DFT results

Nb on Hf's site near the interface of monoclinic HfO2(001) on amorphous SiO2 (1.0 Å into the monoclinic HfO2 from interface 2, at a site bonded to 7 O, Fermi level at the VBM of monoclinic HfO2, against bcc Nb and hcp Hf) was studied in HSE06 hybrid DFT (remark: one site in one model; a hybrid's energy for a metal is a doubtful reference; not checked against measurements), where its formation energy (charge +1) equals -0.78 eV, its formation energy (charge 0) equals 3.36 eV and its formation energy (charge -1) equals 8.48 eV. V_O near the interface of amorphous HfO<sub>2</sub> deposited on monolayer WSe<sub>2</sub> (interface 1, 2.5 Å into a-HfO<sub>2</sub>, site CN = 3 (Hf), ε<sub>F</sub> at VBM of ML-WSe<sub>2</sub>, μ set by the O<sub>2</sub> molecule) was studied in HSE06+D3(BJ) (remark: one site in one model; not checked against measurements), where its formation energy (charge +1) equals 4.92 eV and its formation energy (charge 0) equals 6.47 eV. Within r2SCAN meta-GGA, the neutral V<sub>Si</sub> defect in titanium monosilicide (space group Pnma, #62) (remark: not checked against measurements) is found to have a formation energy (against bulk Si) of 2.82 eV. Within HSE06 hybrid DFT, O-vacancy defect in an a-In-Sn-O film composition of In:Sn = 9:1 (atomic) (averaged over 7 sites having 3 In about the O site, Fermi energy at the conduction band edge, with respect to ½O<sub>2</sub>) (remark: a learned potential made the glass; not checked against measurements) is found to have a formation energy (charge +2) of 1.16 eV.